Calculated properties

When the (11-20) surface of potassium indium hydride KInH (R-3m, rhombohedral) (7.6 Å film) is calculated with r²SCAN (remark: doubtful: it includes the strain energy of another functional's geometry), the surface energy γ is 0.43 J/m^2.
When intermetallic PdSn(11-20) surface (P6_3/mmc, hexagonal) (6.1 Å film) is calculated with PBEsol, the surface energy γ is 1.12 J/m^2.
We ran PET-OMAD-S (machine-learned potential) on the (110) surface of HfZrAuAg (P4mm) (4.9 Å film) and found that its surface energy γ is 1.53 J/m^2.
When ordered PbSnSe0.5Te1.5(10-10) surface (R-3m, rhombohedral) (5.1 Å film) is calculated with PET-OMat-S (machine-learned potential), the surface energy γ is 0.17 J/m^2.